Wulff shape of α (corundum, R-3c) Ga2O3, with water at a chemical potential of -1.5 eV from a free molecule's energy at 0 K, built from the faces (0001), (01-12), (10-10), (11-20) by r2SCAN+rVV10 (remark: not checked against measurements) => contribution of (11-20) facets to the total surface area 34 %, contribution of (0001) facets to the total surface area 26 %, contribution of (01-12) facets to the total surface area 26 %, contribution of (10-10) facets to the total surface area 14 %